Ti2Pt2Au2InAl (P-4m2), lattice parameters set to Ti2Pt2Cu2InAl values by DFT-PBEsol (remark: without LO-TO splitting) => highest-frequency Γ mode without LO–TO splitting 330 cm-1